Computed values

Calculations on the antipolar Pbca phase of HfO₂ with Ca and Mo substituted on 3.12% and 3.12% of the cation sites, respectively (cell and ions relaxed to zero stress, single Hf₃₀CaMoO₆₄ SQS cell) with r²SCAN+rVV10 yield an effective coordination number of Ca of 6.8, a mean bond length of Ca of 2.297 Å, an effective coordination number of Hf of 6.8, a mean bond length of Hf of 2.132 Å, an effective coordination number of Mo of 6.4 and a mean bond length of Mo of 1.977 Å.